Simulation summary

When AlRuW (11-20) (space group P3m1) (thickness t = 5.7 Å) is calculated with DFT-PBE, the DOS within ~0.2 eV of E$_{F}$ is 0.817 states/eV per atom.
We ran WC on BiGaIrNi (space group Pmn2$_{1}$) and found that its DOS within ~0.2 eV of E$_{F}$ is 0.508 states/eV per atom.